| Crystal | Space group | Case | Method | Remark | Result |
|---|---|---|---|---|---|
| Ti6Al2C | Fm-3m | (111) surface, 14.1 Å film | PBEsol | - | surface energy 2.06 J/m2 |
| TaW4N5 | P-6m2 | neutral Ta vacancy, 40-atom cell | HSE06 | - | density of states within about 0.4 eV of the Fermi level 0.345 states/eV per atom |
| Hg2MgTe5Zn2 | I-4m2 | substitutional Al impurity at the Mg site (Al_Mg), site fraction 1/5 | PBEsol | - | theoretical widest gap near the Fermi level 0.246 eV; theoretical gap between filled and empty levels 0.000 eV |
| MoRuV(100) surface | P4/nmm | slab thickness = 7.5 Å | r2SCAN+D3(BJ) | - | density of states within about 0.2 eV of the Fermi level 0.898 states/eV per atom |
| Re6SiTa3V2 | Cmmm | - | N12 | - | density of states within about 0.4 eV of the Fermi level 0.450 states/eV per atom; energy of mixing from V5Re6Si and Ta5Re6Si in the Cmmm structure 35.05 meV/atom |
| Li2PbGeSe4 | I-42m | - | SevenNet-l3i5 (machine-learned potential) | - | bulk modulus 27 GPa |
| BaSb2Zn2(010) surface | Pnma | slab thickness = 4.5 Å | r²SCAN | - | electron affinity 3.01 eV |
| Ga4PtRu3(10-10) surface | R-3m | slab thickness = 3.7 Å | r²SCAN | - | surface energy 1.95 J/m2 |
| Hf2Au3Cu | - | (110) film, about 7 Å thick, with Hg for the outermost Au | HSE06 | - | theoretical band gap 0.00 eV |
| La2FeAlO6 | I4/m | Zn substituting for Fe, 1 in 4 | r²SCAN | not the ground state | net spin moment of the cell 14 μB; largest spin moment on one atom 4.005 μB |
| Hf3Ru4Zr | Pmmm | neutral Zr antisite on the Ru site (Zr_Ru) (next to 4 Hf and 4 Zr), simulation box of 32 atoms | r²SCAN | - | mean outward shift of the defect site's first shell of neighbours 0.058 Å; largest shift of a host atom 0.062 Å |
| Na2NbSe3TaTe | Cm | - | SevenNet-l3i5 (machine-learned potential) | - | volume 22.1 Å³/atom |